First-principles data

crystal	symmetry	method	result
K2NaCo(CN)6	P21/c	r2SCAN shifted to the HSE06 gap	refractive index n (λ → ∞) 1.61; ε∞ 2.59; refractive index n (λ = 589 nm) 1.63; Δn (long-wavelength limit) 0.015; birefringence (λ = 589 nm) 0.016; Abbe coefficient 51
La3Ag2In	P-3m1	DFT (r2SCAN)	B0 51 GPa
CaZnSi3O8	P-1	DFT (r2SCAN)	hole eff. mass (3° from [1−10]) 3.0 m_e; hole eff. mass (12° from [110]) 9.8 m_e
BaLa3In4	Pmma	DFT (r2SCAN)	ΔHf -0.6 eV/atom
IrCuGa	P-6m2	DFT (r2SCAN)	g(EF) 0.31 per eV per atom
ScSeBr	Pmmn	r2SCAN+rVV10	me* 1.40 m_e
Mg8In2Sn	C2/m	DFT (r2SCAN)	cell volume per atom 23 Å³/atom
SrAu2SnGe	P4/nmm	DFT (r2SCAN)	mean Bader basin volume V_Bader of Sr 19.4 Å^3; mean Bader basin volume V_Bader of Au 26.6 Å^3; mean Bader basin volume V_Bader of Sn 24.4 Å^3; mean Bader basin volume V_Bader of Ge 19.0 Å^3
ZrTa5Ru6	P2/m	DFT (r2SCAN)	plasma energy ħω_p 4.28 eV; square root of the mean-square Fermi velocity 4.23 ×10⁵ m/s; product of resistivity and mean free path 12.5 ×10⁻¹⁶ Ω m²; minimum plasma energy ħω_p 3.51 eV; ħω_p (max) 4.66 eV; product of resistivity and electron mean free path along the most favourable axis 10.3 ×10⁻¹⁶ Ω m²
Cs2SrGeBr6	Fm-3m	r2SCAN+rVV10	VBM-referenced center of mass of the occupied Br 4p partial DOS -1.85 eV
CaLaAg	P-62m	DFT (r2SCAN)	bulk resistivity times mean free path along the axis where the product is largest 39.0 ×10⁻¹⁶ Ω m²; transport spin polarisation 15 %
BaScPd2	P4/mmm	DFT (r2SCAN)	C_abs/V of a small sphere in water (400–700 nm) 25 μm²/μm³; C_abs/V of a small sphere in water (700–1350 nm) 6.4 μm²/μm³